Computed values

beta-Ta (P42/mnm), +0.5% biaxial strain in the (001) plane | PBE | strain perpendicular to the (001) plane: -0.483 %
CuO (P42/mmc), +1.6% biaxial strain in the (001) plane | r2SCAN | strain perpendicular to the (001) plane: -1.120 %
NaMnVF₆ (No. 102), +0.5% isotropic strain within the (001) plane | r2SCAN | strain perpendicular to the (001) plane: -0.410 %
HfO₂ (No. 29), +1.5% isotropic strain within the (001) plane | PBEsol | strain perpendicular to the (001) plane: -0.963 %
PbSnO2 (P4/nmm), +0.8% biaxial strain in the (001) plane | PBE+D3(BJ) | strain perpendicular to the (001) plane: -0.854 %
Pb₃ZrNb₂O₉ (No. 123), +1% isotropic strain within the (001) plane | r2SCAN | strain perpendicular to the (001) plane: -0.621 %
In₄P₂AsSb (No. 115), +1.5% isotropic strain within the (001) plane | PBEsol | strain perpendicular to the (001) plane: -1.688 %
TiVO₄ (No. 119), +1.5% isotropic strain within the (001) plane | LDA | strain perpendicular to the (001) plane: -2.353 %
Ge2SiC (P-4m2), -2% biaxial strain in the (001) plane | PBEsol | strain perpendicular to the (001) plane: 1.433 %
NaSr2LaTi4O12 (P-42m), +1.6% biaxial strain in the (001) plane | PBE | strain perpendicular to the (001) plane: -1.061 %
HfZrSi₂O₈ (No. 119), +3% isotropic strain within the (001) plane | LDA | strain perpendicular to the (001) plane: -1.663 %
GeSi₂O₆ (No. 5), +3% isotropic strain within the (001) plane | PBEsol | strain perpendicular to the (001) plane: -1.130 %